DFT results

- ordered Cd0.5Zn0.5O (No. 31), (010) surface plane, film thickness 12.2 Å: DFT (PBEsol) mean nearest-neighbour distance 1.973 Å, film thickness (nucleus to nucleus) 11.01 Å, separation of the closest pair of atoms 1.905 Å
- ZrAs2 (No. 62), (001) surface plane, film thickness 4.6 Å: DFT (PBE) work function Φ 4.9 eV
- In6As2SbP3 (No. 8): PET-OMat-S (machine-learned potential) Voigt–Reuss–Hill shear modulus 18.92 GPa, VRH-averaged elastic modulus E 49.81 GPa, maximum zone-centre vibrational frequency of the computational cell 317.2 cm-1
- NiPt, (110)-cut slab, ~8 Å thick ({100} of the parent cubic lattice): DFT (PBEsol) net magnetic moment μ 0.5 Bohr magnetons per atom
- Sc2Au2SnGe (No. 115): PET-OMat-S (machine-learned potential) Voigt–Reuss–Hill shear modulus 37.55 GPa, VRH-averaged elastic modulus E 98.37 GPa, ScAuSn–ScAuGe mixing energy (F-43m endmembers as reference) 11.61 meV atom⁻¹, isotropic Poisson ratio (VRH) 0.310, polycrystalline longitudinal sound velocity 3.997 km/s, polycrystalline transverse sound velocity 2.098 km/s
- ordered Mg0.5Zn0.5O (No. 115): DFT (PBE) (remark: doubtful: it includes the strain energy of another functional's geometry) ZnO–MgO mixing energy (F-43m endmembers as reference) -12.96 meV atom⁻¹
- zincblende ZnS (No. 216), bromine-on-sulfur substitution, 12.5% Br substitution: DFT (PBEsol) a 5.440 Å, average distance from the dopant site to its 4 nearest neighbors 2.658 Å, ΔV_atom/V_atom 4.857 %
- ZrMoN2 (No. 174), neutral zirconium vacancy (3-fold site), relative to the pure elements, supercell of 36 atoms: r2SCAN meta-GGA (remark: doubtful: it includes the strain energy of another functional's geometry) defect formation enthalpy ΔHf 4.7 eV
- TaVO5 (No. 11), (010) surface plane, film thickness 5.6 Å: r2SCAN+rVV10 EA 4.8 eV
- FeCoO4 (No. 10), atomically thin sheet, 1-layer: HSE06 hybrid DFT net magnetic moment μ 0.5 Bohr magnetons per atom
- zinc-blende ScN (F-43m), (110) surface, 10.3 Å film: DFT (PBE) (remark: doubtful: it includes the strain energy of another functional's geometry) surface energy γ 1.5 J m-2
- ordered TiSe0.5S0.5 (No. 44): PET-OMAD-S (machine-learned potential) average volume per atom 15 Å3/atom